At the DFT (PBEsol) level, Bi diffusing along the Σ11 (113)[1-10] STGB of fcc Cu (remark: the same calculation in r2SCAN missed its lab check) shows a ΔE for moving the solute from its most stable bulk Cu site to the segregation site (negative = downhill) of -0.60 eV.